Calculated properties

Si substituting for Al at the Σ3 (111)[1-10] symmetric tilt grain boundary in RuAl with the CsCl structure, substituting on the most compressed Al site, one solute atom per 0.62 nm² by r²SCAN (remark: not checked against measurements) → segregation energy relative to a substitutional site in bulk RuAl (negative = favorable segregation) 0.06 eV